Computed values

When the (010) surface of Fe5Ir [Cmmm] (8.6 Å film) is calculated with r²SCAN (remark: doubtful), the DOS spin polarization near EF is -59.34 %.

When Rh2CoAl3 [P4/mmm] is calculated with r²SCAN, the net spin moment is 0.08 Bohr magnetons per atom.

We ran GGA-PBEsol on the (110) surface of BaSrPdAg [F-43m] (13.5 Å film) and found that its surface energy σ is 0.50 J m-2.

When RbLuPo2 [R-3m] is calculated with LC-ωPBE, the calculated Eg is 5.93 eV.

When a neutral Zr vacancy defect in Sc2PbZrO6 [Pmn2_1] (supercell size: 40 atoms, reference: pure elements) is calculated with GGA-PBEsol, the formation enthalpy is 10.67 eV.

We ran HSE on a neutral Si vacancy (site 3 of 4) in CaY3Si8 [P-4m2] (24-atom cell, from the pure elements) (remark: doubtful: it includes the strain energy of another functional's geometry) and found that its formation enthalpy is -0.58 eV.

We ran r²SCAN on Ti substituting for Si in Hf5Si3 [P6_3/mcm] (substituted fraction x = 1/12) and found that its substitution energy E_sub is 3.10 eV.

We ran rev-vdW-DF2 on Sn4Zn4Te5Se3 [Cmm2] and found that its near-Fermi-level density of states (DOS, window half-width ≈ 0.4 eV) is 0.131 states/eV per atom and its formation energy referenced to the Pmn21 phases of SnZnSe2 and SnZnTe2 is 12.00 meV per atom.

We ran r2SCAN+D4 on Cs2K4IBr5 [Cmmm] and found that its formation energy referenced to the I4/mmm phases of CsK2Br3 and CsK2I3 is 21.45 meV per atom.

We ran GGA-PBEsol on Pb2Sn2S3Te [P-1] (remark: doubtful: it relaxed to a cell whose proportions differ from the given one's by over 8%) and found that its bulk modulus is 55 GPa.

When the (100) surface plane of Cu2GeSeTe2 [Imm2] (4.2 Å thick film) is calculated with vdW-DF-C09, the ionization energy is 4.72 eV.

We ran MACE-MPA-0 (machine-learned potential) on Nb substituting for Re (site 1 of 2) in MoReS2Te2 [P3m1] (substituted fraction x = 1/6) (remark: doubtful: it includes the strain energy of another functional's geometry) and found that its substitution energy E_sub is -2.32 eV.

We ran PET-OMat-S (machine-learned potential) on Ta substituting for Nb in TiNbCo4Ag2 [P-4m2] (substituted fraction x = 1/4) and found that its substitution energy E_sub is -0.24 eV.

When Sc3BiC [R-3m] is calculated with HSE, the near-Fermi-level density of states (DOS, window half-width ≈ 0.4 eV) is 0.556 states/eV per atom.

We ran SevenNet-l3i5 (machine-learned potential) on TaV5W6 [Immm] and found that its V/N is 15.1 A^3/atom.

When the (100) surface plane of alpha-V2O5 [Pmmn] (3.5 Å thick film) is calculated with HISS (remark: doubtful: it includes the strain energy of another functional's geometry), the surface energy σ is 0.44 J m-2.